Computed values

Task: estimate the RPBE result for Cl2 adsorbed on bare Pt(111) (coverage 0.94 per nm², reacted: split into 2 × Cl (on Pt), 1 Cl-Cl bond opened).
Answer: shortest bond from adsorbate Cl to surface Pt 2.51 Å